DFT results

Formula & Symmetry & Functional & E$_f$ [eV/atom] \\
\hline
cubic hafnium zirconium nitride (HfZr$_3$N) & Pm$\bar{3}$m, no. 221 & DFT (r2SCAN) & -0.78 \\
monoclinic URb$_2$Br$_2$Cl$_4$ & C2/m, no. 12 & r2SCAN+U & -2.10 \\
monoclinic intermetallic Sc$_2$MgPd$_2$Zn$_2$ & C2/m, no. 12 & DFT (r2SCAN) & -0.61 \\
SrZnAl & Pnma & DFT (r2SCAN) & -0.27 \\
C2H6MnO6P2 & P-1 & r2SCAN+rVV10 & -1.32 \\
PdInSn2 & P21/m & DFT (r2SCAN) & -0.19 \\
C18H16S2 & P-1 & r2SCAN+rVV10 & -0.02 \\
trigonal BaGeTeO$_6$ & P312, no. 149 & DFT (r2SCAN) & -1.96 \\
VCrPt6 & P-6m2 & DFT (r2SCAN) & -0.38 \\
Pd7AgP2 & I4/mmm & DFT (r2SCAN) & -0.38 \\
tetragonal rubidium potassium neptunium oxide (Rb$_4$KNp$_3$O$_{12}$) & I4/mmm, no. 139 & r2SCAN+U & -2.64 \\
C2H14F4N2O2V & P-1 & r2SCAN+U+rVV10 & -1.07 \\